Computed values

PBEsol on r2SCAN geometries gives Co impurity in tungsten semicarbide (P-31m) (Δμ_i ≤ 0 and vacancy E_f ≥ 0 as the only bounds on the rich limits, no limits from other compounds) (remark: not checked against measurements) a W-rich equilibrium activation enthalpy of interstitial diffusion, with its most stable site as the zero of energy of 3.85 eV and a C-rich equilibrium activation enthalpy of interstitial diffusion, with its most stable site as the zero of energy of 3.95 eV.

HSE06 on r2SCAN geometries gives an O atom (of a hydroxyl; neighbours Ga at 1.91 Å (which has 4 O), Zn at 2.01 Å (4 O), In at 2.41 Å (6 O); H at 0.996 Å; 1.0 Å from the defect) at interstitial H (charge +1; as a hydroxyl; nearest metals Zn at 2.4 Å, Ga at 2.5 Å, Ga at 2.5 Å, In at 2.6 Å and In at 3.0 Å) in a-InGaZnO4 at a low density of 5.53 g/cm³ (remark: such values missed their lab check; a learned potential made the glass) a ¹⁷O C_Q of -5.18 MHz and a η (EFG) of 0.73.

DFT-PBEsol gives randomly placed Ni vacancies in Ni2Si (Pnma) (6.2 per 100 lattice sites, or 9% of the Ni sites) a crystallographic density D_x of 7.21 g/cm3 and a volume dilatation referred to a perfect lattice of as many sites (uncertain by no less than 0.5 percentage points) of -2.4 %.

r2SCAN+rVV10 gives the etch step (*Ge)(*GeF)(*Si)SiF + F(g) → (*Ge)(*Si)SiF2 + *GeF• (F• breaking the Si-Ge dimer bond, from the Si side) on Si0.5Ge0.5(100) (2×1) reconstruction with one F on each atom of the dimers (starting geometry around one Si atom: bonds of 1.59 Å (Si-F), 2.36 Å (Si-Si), 2.39 and 2.47 Å (Si-Ge), in a cell of 1.22 nm²) (remark: one random arrangement of the alloy) a Si-F distance of the newly formed bond in the product of 1.60 Å.

RPBE//rev-vdW-DF2 gives the reaction MoOCl4* → MoCl4* + O* on Mo/N-terminated β-Mo2N(001) (remark: this method puts whole depositions too far uphill) an energy of reaction with all species adsorbed separately of 0.06 eV.

HSE06-D3(BJ)//r2SCAN+rVV10 predicts that the reaction Zn(OCH3)* + Cl* + CH3OH(g) → Zn(OCH3)2* + HCl(g) at a top Zn atom (originally bonded to 4 Cl) on (100) facet of δ-ZnCl2 (simulation cell with a 1.82 nm² cross-section parallel to the surface) (remark: not checked against measurements) has a reaction energy of the ligand's uptake of 0.67 eV.

DFT-r2SCAN predicts that the substitutional-interstitial Al-O pair (Al on the Cu site) in copper (Fm-3m) (108-site cell, d_pair = 4.05 Å, 1 host neighbor in common, CN(O–Cu) = 6) (remark: not checked against measurements) has a binding energy of the complex (positive if association is favoured) of 0.024 eV.

PBEsol on r2SCAN+rVV10 geometries predicts that a metal–insulator–metal stack (P42/nmc Hf0.5Zr0.5O2 (100) film, TiN (111) electrodes with Ti termination, short-circuited) (8 cation planes thick, ordered alloy, clamped to the polar phase's lattice, pseudocubic indices, fourfold axis in the plane along the polar phase's long axis, rock-salt TiN strained to fit the film, abrupt single-domain model) (remark: not checked against measurements) has a strength of the electric field in the film perpendicular to its plane of 0.0 MV/cm.

LAK on r2SCAN geometries gives a Ga atom (bonded to 4 O at 1.80 to 1.85 Å) in Ga2O3 in the amorphous phase (quenched, defect-free, sample ID 2) (remark: such values missed their lab check; a learned potential made the glass) a NQCC C_Q for Ga-71 of 19.5 MHz.

r2SCAN+rVV10//rev-vdW-DF2 predicts that the dissociation step *Rh(CO)4 → *Rh(CO)3 + *CO on O/Rh(111) with 4.0 O atoms per nm² already on the surface (1.01 nm² of surface per periodic cell) (remark: this method puts whole depositions too far uphill; a ligand is bound by another atom than usual; the layer rearranges into a higher form than its reference, and a lower one may exist; the search may have missed a lower arrangement of the layer; the slab's lower magnetic state isn't used) has an energy of reaction with all species adsorbed separately of -0.57 eV.

r2SCAN+rVV10 gives the band of the rock of CH3 bonded to C (mixed with the N-C stretch of CH2 bonded to C and N; the 2nd highest in wavenumber of 3 such; 3 modes per cell) at the reacting site after the step O-H* + Hf(NEtMe)4 → O-Hf(NEtMe)3* + HNEtMe on OH/H-terminated Si(100)-(2×1) (one of each per dimer, all OH on the same side of the dimer row) (cell covering 1.2 square nanometres) (remark: not checked against measurements; this method's intensities are noisy on Si and Ge, and weak ones by twofold or more; the product may have lower forms) an infrared intensity per cell for polarization perpendicular to the surface of 29 km/mol.

B2GP-PLYP-D3(BJ)//ωB97X-D3(BJ) gives the GaF3⁻/GaF3(py) DEA channel (gas phase, intact pyridine as the neutral fragment) (py: pyridine) (remark: not checked against measurements) a thermochemical threshold at 0 K of -0.01 eV.

DFT-r2SCAN gives B32 LiGa an a-axis lattice constant of 6.172 Å. As measured, it has a = 6.208 Å (NaTl type (B32)).

DFT (LDA) predicts that polar orthorhombic (Pca21) Hf0.5Zr0.5O2 with Mg on 3.12% of the cation sites and compensating vacancies on 1.56% of the O sites ((111) film at 0% biaxial strain, one quasi-random Zr16Hf15MgO63 cell, single domain, axis 1 the long one and 3 along the polarization as counted from fluorite) (remark: not checked against measurements) has an elastic constant C44 of 84 GPa, an elastic constant C55 of 87 GPa and an elastic constant C66 of 124 GPa.

ωB97M-V/SMD//B3LYP-D4 gives the aqueous cleavage of the Si-N bond of SiCl(OH)2-NHSiH3 (a cluster model of nitride with leftover Cl) by F⁻ (3 additional explicit water molecules, 1 M etchant, associative mechanism) (remark: this method missed its lab check) an electronic energy ΔE of the prereaction complex referenced to the free reactants of -63.4 kJ mol⁻¹, an electronic energy of the Si–F bond-forming first transition state with respect to the separated reactants of -50.4 kJ mol⁻¹, an adduct-intermediate electronic energy measured from the reactants at infinite separation of -95.3 kJ mol⁻¹, an electronic energy of the second transition state (Si–N bond breaking with 2 hydrogen transfers) with respect to the isolated reactants of 9.8 kJ mol⁻¹ and an electronic energy of the post-reaction complex with respect to the separated reactants of -108.7 kJ mol⁻¹.

ωB97X-D3(BJ) predicts that the transition state of the gas-phase oxygen transfer Ru(C6H6) + N2O → RuO(C6H6) + N2 (triplet path, step 2 of 2) has a magnitude of the imaginary vibrational frequency of 622 cm-1, a Ru–N distance for the extra bond between the two reactants of 2.23 Å, a Ru-N MBO (additional reactant–reactant bond) of 0.38, a total Hirshfeld charge of the reactant 1 fragment of 0.36 e and a net spin population (α − β) on the first reactant moiety of 1.03.

r2SCAN+rVV10 predicts that Fe adatom on free-standing graphene with a divacancy having 4 edge C atoms substituted by O (TS for passing through the sheet) (remark: a lower path may be missing) has a vertical distance from the sheet midplane of 0.31 Å, a Q_B(Fe) of 1.20 e, a Hirshfeld atomic spin moment, Fe of 2.41 μ_B, a total magnetic moment of 2 μ_B, a shortest iron–oxygen distance of 1.76 Å and a shortest iron–carbon distance of 1.88 Å.

a collision-limit estimate on PBE0-D3(BJ) predicts that the gas-phase reaction MgCp2(NH3) → MgCp2 + NH3 (remark: not checked against measurements) has an upper-bound log10 k(p→∞) at 200 °C, with k in s⁻¹ of 12.0, an upper-bound log10 k(p→∞) at 300 °C, with k in s⁻¹ of 12.7 and an upper-bound log10 k(p→∞) at 400 °C, with k in s⁻¹ of 13.1.

DFT-r2SCAN gives a +2 charged peroxide defect (self-trapped holes) in amorphous indium gallium zinc oxide (In:Ga:Zn = 5:1:6) (charge +2, as a peroxide ion, with O bonded to Zn at 1.91 Å, Zn at 2.06 Å, Zn at 2.36 Å, and O bonded to Ga at 1.92 Å, In at 2.42 Å) (remark: a learned potential made the glass; the holes would rather be in the valence band) an internuclear separation of the bonded O–O pair of 1.493 Å, a wavenumber of the highest harmonic normal mode of the defect in a frozen host of 850 cm-1 and an average net Bader charge on that O of -0.71 e.

HISS gives the O2 interstitial in amorphous Ga-Zn oxide with a cation ratio of Ga:Zn = 1:5 (at a void-edge site hosting molecular O2 (S = 1) at q = 0, one O coordinated to Zn at 2.38 Å and the other to no metal) (remark: a learned potential made the glass; not checked against measurements, and a related check on crystals missed; one site in one model) a transition level ε(0/−) measured down from the CBM of 1.68 eV.

rev-vdW-DF2 predicts that the acetylacetonate species AlH(acac) adsorbed on the (0001) face of ruthenium (acac: acetylacetonate) has a nearest surface Ru distance from adsorbate Al of 2.46 Å, a nearest surface Ru distance from adsorbate O of 2.32 Å, a nearest surface Ru distance from adsorbate H of 1.70 Å, a d_max(C-C) within the adsorbate of 1.50 Å, a maximum Al-O bond length within the adsorbate of 1.87 Å and a C-O bond length of the adsorbed species of 1.30 Å.

DFT-r2SCAN gives a Zn atom (bonded to 4 O; 3.50 Å from the defect) at an O vacancy (charge 0; the missing O was bonded to 1 In and 2 Ga; nearest metals Ga at 1.2 Å, In at 1.9 Å, Ga at 2.1 Å, Ga at 3.3 Å and Zn at 3.4 Å) in amorphous InGaZnO_x (In/Ga/Zn molar ratio 2/1/2) (remark: not checked against measurements; a learned potential made the glass; it may ionize in a larger cell; with the core hole its sign may differ) an initial-state Zn 1s core-level binding energy shift relative to the Zn average in the defect-free film of 0.10 eV and an initial-state chemical shift of the Zn 1s XPS binding energy from the same atom's defect-free value of 0.23 eV.

B2GP-PLYP-D3(BJ)//ωB97X-D3(BJ) predicts that gaseous IrI4⁺ (singlet, cation of: iridium tetraiodide) has a singlet–triplet electronic energy gap (E_T − E_S) of 0.54 eV.

r2SCAN+rVV10 gives HfCl4 adsorbed on a full inhibitor layer of iodoethane (bound by EtI → C2H4* + I* + ½ H2; 2.7 per nm²) on clean (110) facet of W (cell footprint 1.48 nm²) a d_min(Hf_molecule–C_inhibitor) of 3.34 Å, a vertical distance of the precursor's Hf above the undisturbed layer's highest heavy atom of 2.7 Å and a Bader charge of the adsorbate of -0.05 e.